Calculated properties

gaseous Mn(dmp)2, dmp: 3-dimethylaminopropyl by PBE0-D3(BJ) → distance from the central Mn to the ligand C atom 2.128 angstrom, distance from the central Mn to the ligand N atom 2.325 angstrom, central Mn atomic charge from intrinsic atomic orbitals 1.19 e, QTAIM charge on the central Mn 1.19 e